Computed values

crystal & symmetry & case & functional & remark & result \\
\hline
one molybdenum atom on an unsupported 1T-phase HfSe$_{2}$ monolayer with one selenium vacancy on the upper side & - & - & r²SCAN+rVV10 & this method missed its lab check & maximum binding energy over all sites, relative to the free atom (positive = bound) 3.26 eV; transition-state energy relative to the isolated atom, for passage through the sheet -1.46 eV; E$_{f}$ at the lowest-energy site (μ_Mo = bulk Mo) 2.73 eV; formation energy of the pass-through transition state, referenced to bulk Mo 4.53 eV; most favorable site energy, adatom on the perfect sheet as reference -0.52 eV; energy difference between the penetration transition state and an adatom on the pristine sheet, positive if the transition state is higher 1.27 eV \\
Cu & Fm-3m & Mg-B pair (Mg on Cu's site and interstitial B), 108-site supercell, 4.07 Å apart, sharing 1 host neighbour, B beside 6 Cu & DFT (r2SCAN) & not checked against measurements; the lone B has another site of nearly the same energy; may not be converged with the k-mesh & binding energy (positive for attraction) 0.004 eV \\
isolated Ca atom on unsupported graphene with a carbon divacancy & - & - & HSE06+rVV10 on r²SCAN+rVV10 geometries & the same calculation in r2SCAN+rVV10 missed its lab check & maximum binding energy over all sites, relative to the free atom (positive = bound) 3.12 eV; transition-state energy relative to the isolated atom, for passage through the sheet 0.40 eV; most favorable site energy, adatom on the perfect sheet as reference -2.22 eV; energy difference between the penetration transition state and an adatom on the pristine sheet, positive if the transition state is higher 1.30 eV \\
single Mn adatom on a free-standing pristine GaSe monolayer & - & - & r²SCAN+rVV10 & this method missed its lab check & maximum binding energy over all sites, relative to the free atom (positive = bound) 1.36 eV; transition-state energy relative to the isolated atom, for passage through the sheet -0.18 eV; E$_{f}$ at the lowest-energy site (μ_Mn = bulk Mn) 2.09 eV; formation energy of the pass-through transition state, referenced to bulk Mn 3.28 eV \\